First-principles data

crystalline ScWN₂/a-HfO₂ gate stack by r²SCAN (remark: a learned potential made the glass; this method failed its lab check) → effective gate work function φm,eff 3.611 eV
Mo₃Ga/a-SiO₂ gate stack by r²SCAN (remark: a learned potential made the glass) → effective gate work function φm,eff 4.138 eV, vacuum WF of the gate electrode with the dielectric removed 4.279 eV, work of separation with slabs frozen at the interface geometry 0.603 J/m2
crystalline Zr3MoN4 on amorphous Al2O3 with 4.5 O/nm² between them by r²SCAN (remark: a learned potential made the glass; this method failed its lab check) → effective gate work function φm,eff 4.624 eV
Cd₃Y/a-Al₂O₃ gate stack by r²SCAN (remark: a learned potential made the glass; this method failed a lab check: effective work function on HfO₂) → effective gate work function φm,eff 3.674 eV
Mo₃Cu/a-ZrO₂ gate stack by r²SCAN (remark: a learned potential made the glass; this method failed a lab check: effective work function on HfO₂) → effective gate work function φm,eff 4.017 eV
crystalline CuRh on amorphous HfO2 with 4.5 O/nm² between them by r²SCAN (remark: a learned potential made the glass; this method failed its lab check) → effective gate work function φm,eff 5.491 eV
CoZn on amorphous HfSiO4 by r²SCAN (remark: a learned potential made the glass; this method failed a lab check: effective work function on HfO₂) → effective gate work function φm,eff 4.162 eV
Ni₃Be/a-HfO₂ gate stack by r²SCAN (remark: a learned potential made the glass; this method failed a lab check: effective work function on HfO₂) → effective gate work function φm,eff 4.243 eV
crystalline Nb₃Sc/a-Al₂O₃ gate stack, with 4.5 interfacial O atoms per nm² by r²SCAN (remark: a learned potential made the glass; this method failed its lab check) → effective gate work function φm,eff 3.450 eV
crystalline Ti3AlN4 on amorphous ZrO2 by r²SCAN (remark: a learned potential made the glass; this method failed its lab check) → effective gate work function φm,eff 3.535 eV
crystalline Ag₃Ti/a-HfSiO₄ gate stack, with 2 interfacial O atoms per nm² by r²SCAN (remark: a learned potential made the glass; this method failed its lab check) → effective gate work function φm,eff 4.526 eV
crystalline W₃AlN₄/a-ZrO₂ gate stack, with 4.5 interfacial O atoms per nm² by r²SCAN (remark: a learned potential made the glass; this method failed its lab check) → effective gate work function φm,eff 4.213 eV
crystalline Nb₃Mo/a-Al₂O₃ gate stack by r²SCAN (remark: a learned potential made the glass; this method failed its lab check) → effective gate work function φm,eff 4.143 eV
crystalline Cr₃Ir/a-Al₂O₃ gate stack by r²SCAN (remark: a learned potential made the glass; this method failed its lab check) → effective gate work function φm,eff 4.574 eV
Zn₃W/a-ZrO₂ gate stack by r²SCAN (remark: a learned potential made the glass; this method failed a lab check: effective work function on HfO₂) → effective gate work function φm,eff 3.890 eV
Ru₃Cr/a-Al₂O₃ gate stack by r²SCAN (remark: a learned potential made the glass; this method failed a lab check: effective work function on HfO₂) → effective gate work function φm,eff 4.410 eV
Mg₃Ta/a-SiO₂ gate stack by r²SCAN (remark: a learned potential made the glass) → effective gate work function φm,eff 3.282 eV, vacuum WF of the gate electrode with the dielectric removed 3.406 eV
largely disordered ScY/a-ZrO₂ gate stack, with 2 interfacial O atoms per nm² by r²SCAN (remark: a learned potential made the glass; this method failed its lab check) → effective gate work function φm,eff 3.577 eV
largely disordered NiZr/a-HfO₂ gate stack, with 4.5 interfacial O atoms per nm² by r²SCAN (remark: a learned potential made the glass; this method failed its lab check) → effective gate work function φm,eff 3.619 eV
La₃Cd/a-ZrO₂ gate stack by r²SCAN (remark: a learned potential made the glass; this method failed a lab check: effective work function on HfO₂) → effective gate work function φm,eff 3.589 eV
crystalline Mo₃TaN₄/a-HfO₂ gate stack, with 4.5 interfacial O atoms per nm² by r²SCAN (remark: a learned potential made the glass; this method failed its lab check) → effective gate work function φm,eff 4.970 eV
Pd₃Be/a-Al₂O₃ gate stack by r²SCAN (remark: a learned potential made the glass; this method failed a lab check: effective work function on HfO₂) → effective gate work function φm,eff 4.802 eV
crystalline Pt3Hf on amorphous HfSiO4 with 7 O/nm² between them by r²SCAN (remark: a learned potential made the glass; this method failed its lab check) → effective gate work function φm,eff 5.793 eV
Y₃Mo/a-SiO₂ gate stack by r²SCAN (remark: a learned potential made the glass) → effective gate work function φm,eff 3.068 eV, vacuum WF of the gate electrode with the dielectric removed 2.844 eV
crystalline Au₃Ni/a-HfO₂ gate stack, with 4.5 interfacial O atoms per nm² by r²SCAN (remark: a learned potential made the glass; this method failed its lab check) → effective gate work function φm,eff 6.307 eV
CoRu/a-Al₂O₃ gate stack by r²SCAN (remark: a learned potential made the glass; this method failed a lab check: effective work function on HfO₂) → effective gate work function φm,eff 4.610 eV
largely disordered NiSc/a-HfO₂ gate stack, with 2 interfacial O atoms per nm² by r²SCAN (remark: a learned potential made the glass; this method failed its lab check) → effective gate work function φm,eff 3.527 eV
crystalline Pd₃Ni/a-Al₂O₃ gate stack, with 4.5 interfacial O atoms per nm² by r²SCAN (remark: a learned potential made the glass; this method failed its lab check) → effective gate work function φm,eff 6.100 eV
largely disordered La₃Pt/a-ZrO₂ gate stack, with 2 interfacial O atoms per nm² by r²SCAN (remark: a learned potential made the glass; this method failed its lab check) → effective gate work function φm,eff 3.454 eV
Au₃W/a-SiO₂ gate stack by r²SCAN (remark: a learned potential made the glass) → effective gate work function φm,eff 4.782 eV, vacuum WF of the gate electrode with the dielectric removed 4.876 eV, work of separation with slabs frozen at the interface geometry 0.213 J/m2
Tc₃Ir/a-Al₂O₃ gate stack by r²SCAN (remark: a learned potential made the glass; this method failed a lab check: effective work function on HfO₂) → effective gate work function φm,eff 4.426 eV
crystalline MoZn on amorphous Al2O3 with 2 O/nm² between them by r²SCAN (remark: a learned potential made the glass; this method failed its lab check) → effective gate work function φm,eff 4.338 eV